Simulation summary

Formula  System  Theory  Remark  Binding energy Eb of the iron 2p3/2 level with respect to the vacuum level of the surface without adsorbates (calibrated to one measured line) [eV]
hydroxylated m-HfO₂(1̄11) slab with 2.3 singly coordinated and 2.3 bridge-bonded OH groups per nm² of surface  Fe atom (in C4FeO4; bonded to 4 C, and to O of the surface) of the adsorbed product of the step Fe(CO)5 → Fe(CO)4* + CO, adsorption density 0.76 nm⁻²  r²SCAN ΔSCF on r²SCAN+rVV10 geometries  its lab check passed, but had no case like this; its calibration, in a metal, may not carry over; the product may have lower forms; less sure, as electrons probably drifted into a level that the hole pulls down; less sure for a transition metal in a compound  714.59
β-Si3N4(0001) with 6.0 NH2 and 6.0 NH per nm²  Fe atom (in C4FeO4; bonded to 4 C, and to N of the surface) of the adsorbed product of the step Fe(CO)5 → Fe(CO)4* + CO, coverage 0.67 per nm²  PBEsol ΔSCF on r²SCAN+rVV10 geometries  its lab check passed, but had no case like this; its calibration, in a metal, may not carry over; the product may have lower forms; less sure, as electrons probably drifted into a level that the hole pulls down; less sure for a transition metal in a compound  713.01